DFT results

crystal & symmetry & case & method & E$_{vac}$ − E$_{CBM}$ [eV] \\
\hline
AuGeP & C2, No. 5 & (001) facet, terminated by Ge over Au, from the bulk band edges & r2SCAN & 4.2 \\
O$_{8}$SiZr$_{3}$ & I$\bar{4}$2m, No. 121 & (001) facet, terminated by 2 O over ZrSi, from the bulk band edges & r2SCAN & 3.4 \\